DFT results

compound, theory, remark, result
barium trisulfide (100) (P-42_1m) on CdZnTe2(100) (P-4m2) [zincblende (110)], r2SCAN+rVV10 with HSE06 band edges, -, ΔEv (BaS3 relative to CdZnTe2) -1.05 eV; ΔEc (BaS3 relative to CdZnTe2) -0.13 eV
MnIr(112) (P4/mmm)/platinum dioxide (010) (Pnnm) Schottky contact, r2SCAN+rVV10 with HSE06 band edges, this method failed a lab check: a barrier's change between two metals on one substrate, Schottky barrier to the conduction band 1.13 eV; Schottky barrier to the valence band 0.99 eV
TiAlN2(001) (P4/mmm) [rock salt (100)]/barium calcium tungstate (001) (I4/m), r2SCAN+rVV10, this method failed a lab check: work of separation, work of separation per unit area 3.17 J m⁻²
ruthenium aluminide (110) bonded to palladium monosilicide (011), r2SCAN+rVV10, -, separation between the metal and substrate slabs 1.84 Å